DFT results

PBEsol run on NiAgIr2 in P4/mmm, on the lattice of NiAgCu2 finished: magnetization M = 0.0 Bohr magnetons per atom
r²SCAN run on AlVNAs in P3m1 finished: magnetization M = 0.5 Bohr magnetons per atom
PBEsol run on Al3AgPtCo in P4mm finished: magnetization M = 0.1 Bohr magnetons per atom
RPBE run on InTiAlP3 in P3m1 finished: magnetization M = 0.2 Bohr magnetons per atom
PBEsol run on Cu3Nb in Pm-3m, on the lattice of NbZn3 finished: magnetization M = 0.0 Bohr magnetons per atom
r2SCAN+rVV10 run on SnNi2Hf in Fm-3m, on the lattice of TiNi2Sn finished: magnetization M = 0.0 Bohr magnetons per atom
PBE run on Al5MoAgTi in P4/mmm finished: magnetization M = 0.1 Bohr magnetons per atom
r²SCAN run on ZnCuO2 in I-42d finished: magnetization M = 0.2 Bohr magnetons per atom
r2SCAN+rVV10 run on VNaCs2Cl6 in Fm-3m finished: magnetization M = 0.2 Bohr magnetons per atom
PBEsol run on HfV3CN3 in P4mm, on the lattice of Ti3HfCN3 finished: magnetization M = 0.1 Bohr magnetons per atom
PBEsol run on NiTe in P6_3/mmc, on the lattice of PdTe finished: magnetization M = 0.0 Bohr magnetons per atom
RPBE run on perovskite KVF3 in Pm-3m (remark: not the ground state) finished: magnetization M = 0.6 Bohr magnetons per atom
r²SCAN run on TaVCO in P-6m2, on the lattice of VTaCN finished: magnetization M = 0.1 Bohr magnetons per atom
PBEsol run on NiCl in Fm-3m finished: magnetization M = 0.5 Bohr magnetons per atom
PBEsol run on CuTi in P4/mmm, on the lattice of TiGa finished: magnetization M = 0.0 Bohr magnetons per atom
PBEsol run on VH2 in Fm-3m, on the lattice of NbH2 finished: magnetization M = 0.0 Bohr magnetons per atom
r2SCAN+rVV10 run on TiCl2 in Fm-3m finished: magnetization M = 0.7 Bohr magnetons per atom
PBEsol run on FeMg2F6 in Fm-3m finished: magnetization M = 0.5 Bohr magnetons per atom
PBE run on CuAgCoMo in F-43m finished: magnetization M = 0.2 Bohr magnetons per atom
optB86b-vdW run on AlCo in Pm-3m, on the lattice of IrAl finished: magnetization M = 0.0 Bohr magnetons per atom
PBEsol run on ZrCoSb in F-43m, on the lattice of TiCoSb finished: magnetization M = 0.0 Bohr magnetons per atom
PBE run on pyrite-type CoSe2, on the lattice of RuSe2 finished: magnetization M = 0.3 Bohr magnetons per atom
vdW-DF run on NiAl in P4/mmm, on the lattice of TiAl finished: magnetization M = 0.0 Bohr magnetons per atom
PBEsol run on TiZrVN3 in I4mm, on the lattice of HfZrTiN3 finished: magnetization M = 0.1 Bohr magnetons per atom